First-principles data

formula  symmetry  theory  Ag local moment (4f moments not included) [μ_B]
Pm7AgCl12  R-3  r2SCAN+rVV10  0.04